## Pd3V2S8 [Pbam]
DFT (r2SCAN) results
calculated Kane parameter E_p for the transition across the lowest direct bandgap: 0.21 eV

## SnF3 [R-3]
r2SCAN+rVV10 results
calculated Kane parameter E_p for the transition across the lowest direct bandgap: 3.06 eV

## rhombohedral Na4BeAs2 [#166]
DFT (r2SCAN) results
calculated Kane parameter E_p for the transition across the lowest direct bandgap: 0.00 eV

## tetragonal SrCaAl4Se8 [#89]
DFT (r2SCAN) results
calculated Kane parameter E_p for the transition across the lowest direct bandgap: 0.00 eV

## SbTeI [C2/m]
r2SCAN+rVV10 results
calculated Kane parameter E_p for the transition across the lowest direct bandgap: 1.19 eV
calculated absorption onset offset E_onset − E_g: 0.46 eV

## petzite (Ag3AuTe2)
r2SCAN+rVV10 results
calculated Kane parameter E_p for the transition across the lowest direct bandgap: 0.00 eV

## trigonal Mg2Al2Se5 [#164]
DFT (r2SCAN) results
calculated Kane parameter E_p for the transition across the lowest direct bandgap: 0.88 eV
calculated absorption onset offset E_onset − E_g: 0.97 eV

## monoclinic CaSn(AsO4)2 [#12]
DFT (r2SCAN) results
calculated Kane parameter E_p for the transition across the lowest direct bandgap: 0.44 eV

## orthorhombic LiCa3SnSb [#26], gap: G0W0, wavelength: 1064, thickness: 500
DFT (r2SCAN) results
calculated Kane parameter E_p for the transition across the lowest direct bandgap: 0.96 eV

## rhombohedral MgTiCl6 [#146], gap: G0W0, wavelength: 238, thickness: 500
r2SCAN+rVV10 results
calculated Kane parameter E_p for the transition across the lowest direct bandgap: 0.33 eV

## defect chalcopyrite CdIn2Te4
r2SCAN+rVV10 results
calculated Kane parameter E_p for the transition across the lowest direct bandgap: 7.40 eV
calculated absorption onset offset E_onset − E_g: 0.08 eV

## Li3LaSbP [P2/m]
DFT (r2SCAN) results
calculated Kane parameter E_p for the transition across the lowest direct bandgap: 0.95 eV